Task: estimate the r²SCAN result for the cubic Sr₂Si (111) surface [Fm-3m, #225].
Answer: ionization energy 2.45 eV

Task: estimate the r²SCAN result for the (11-20) surface of Rb3NaCr2O8 [P-3m1] (no spin).
Answer: ionization energy 6.56 eV